When Zn(C2H5)2 adsorbed on Mo(110) precovered with 2.3 (Cp) per nm² (1.75 nm² cell) is calculated with RPBE//rev-vdW-DF2 (remark: the same calculation in rev-vdW-DF2 missed its lab check on clean surfaces), the E_ads (negative if bound) is 0.29 eV.
When Ru(Me-amd)2(CO)2 adsorbed on Ru(0001) precovered with 1.9 Me-amd per nm² (1.59 nm² cell, Me-amd: N,N'-dimethylacetamidinate) is calculated with optB88-vdW//rev-vdW-DF2 (remark: the same calculation in rev-vdW-DF2 missed its lab check on clean surfaces), the E_ads (negative if bound) is -3.60 eV and the E_ads − E_ads(clean surface), positive if weaker is 1.01 eV.
When Hf(NMe2)4 adsorbed on a free monolayer of MoSe2 (0.66 intact molecules per nm²) is calculated with r2SCAN+rVV10 (remark: not checked against measurements), the adsorption energy E_ads (negative = exothermic) is -0.72 eV.
When acetylacetone (enol) adsorbed on β-Si3N4(0001) with 6.0 Cl and 6.0 NH per nm² (0.67 intact molecules per nm²) is calculated with rev-vdW-DF2//r2SCAN+rVV10 (remark: not checked against measurements), the adsorption energy E_ads (negative = exothermic) is -0.37 eV.
When HCOOH on Ir(211) in the presence of preadsorbed EtCp (1.6 ligands/nm²) (slab area 1.82 × 10⁻¹⁴ cm² per cell) is calculated with r2SCAN+rVV10//rev-vdW-DF2 (remark: the same calculation in rev-vdW-DF2 missed its lab check on clean surfaces), the E_ads (negative if bound) is -1.31 eV.
We ran rev-vdW-DF2 on an atomic Cl adsorbate on the Al termination of Al3Ta(110) after preadsorption of C to an areal density of 9.3 atoms/nm² (slab area 1.4 × 10⁻¹⁴ cm² per cell) (remark: this method missed its lab check on clean surfaces; the surface itself rearranges; the layer rearranges into a lower form than its reference; the layer has a lower arrangement that the search missed; the search may have missed a lower arrangement of the layer; may include a further rebuilding of the surface) and found that its E_ads (negative if bound) is -4.66 eV.
When SiI3CH2CHCH2/CoSi2(110) with mixed Co/Si termination is calculated with r2SCAN+rVV10//rev-vdW-DF2 (remark: the same calculation in rev-vdW-DF2 missed its lab check), the E_ads (negative if bound) is -2.01 eV and the ΔE_form (ref. CH4(g), SiH4(g), HI(g), H2(g)) is -0.93 eV.
When SiH3CH3 adsorbed on Si-terminated IrSi(011) (axes b < a < c) precovered with 8.9 CH3 per nm² (slab area 1.57 × 10⁻¹⁴ cm² per cell) is calculated with optB88-vdW//rev-vdW-DF2 (remark: the same calculation in rev-vdW-DF2 missed its lab check on clean surfaces; the layer rearranges into a lower form than its reference), the E_ads (negative if bound) is -0.35 eV.
We ran r2SCAN+rVV10//rev-vdW-DF2 on WO2Cl2 adsorbate on tetragonal WSi2(112) (Si termination) precovered with CH3 at 4.8 nm⁻² (slab area 1.24 × 10⁻¹⁴ cm² per cell) (remark: the same calculation in rev-vdW-DF2 missed its lab check on clean surfaces; the surface itself rearranges; the layer rearranges into a higher form than its reference, and a lower one may exist) and found that its E_ads (negative if bound) is -1.45 eV.
We ran rev-vdW-DF2 on NHNH on the (100) surface of rhodium (remark: this method missed its lab check) and found that its E_ads (negative if bound) is -3.13 eV and its formation energy referenced to gas-phase NH3 and H2 is 0.12 eV.
We ran rev-vdW-DF2 on AlH3(N(CH3)3) adsorbed on Al/Cu-terminated η2-CuAl(001) (axes b < c < a) (remark: this method missed its lab check) and found that its E_ads (negative if bound) is -2.17 eV and its formation energy taking Al(s), CH4(g), NH3(g) and H2(g) as the reference states is 0.43 eV.
When SF6/hydroxylated m-HfO2(001), bridging OH density 7.6 nm⁻² (0.95 intact molecules per nm²) is calculated with rev-vdW-DF2//r2SCAN+rVV10 (remark: not checked against measurements), the adsorption energy E_ads (negative = exothermic) is -0.23 eV.
When adsorbed N2 on 4H-SiC(0001):H with every surface Si site bearing one H (1.02 intact molecules per nm²) is calculated with r2SCAN+rVV10 (remark: not checked against measurements), the adsorption energy E_ads (negative = exothermic) is -0.07 eV.
We ran optB88-vdW//rev-vdW-DF2 on AlH(CH3)2 on Al/Ni-terminated NiAl(110) with 3.2 preadsorbed PF3 per nm² (slab area 0.94 × 10⁻¹⁴ cm² per cell) (remark: the same calculation in rev-vdW-DF2 missed its lab check on clean surfaces) and found that its E_ads (negative if bound) is -1.62 eV and its E_ads − E_ads(clean surface), positive if weaker is 0.10 eV.
When atomic Cl on mixed-terminated (Ni/Si) NiSi(111) precovered with 3.5 N(CH3)2 species per nm² (slab area 1.16 × 10⁻¹⁴ cm² per cell) is calculated with rev-vdW-DF2 (remark: this method missed its lab check on clean surfaces), the E_ads (negative if bound) is -3.50 eV and the E_ads − E_ads(clean surface), positive if weaker is 0.34 eV.
When a CH3Br surface species on ScSi(010) with Sc and Si in the topmost layer (axis lengths c < a < b) is calculated with rev-vdW-DF2 (remark: this method missed its lab check), the E_ads (negative if bound) is -0.73 eV and the ΔEf (vs. CH4(g), HBr(g), H2(g)) is 0.03 eV.